DFT results

PrMn2Si2 (space group I4/mmm), (103) surface by DFT-r2SCAN → surface energy σ 1.22 J m⁻²
Fe1 Ni5 (1 0 1) (space group C2/m) by DFT-r2SCAN → WF 4.93 eV